DFT results

DFT (r2SCAN) predicts that Ni$_{3}$Cu$_{3}$Sn$_{2}$ (space group Pmmm) has a bulk modulus of 158 GPa.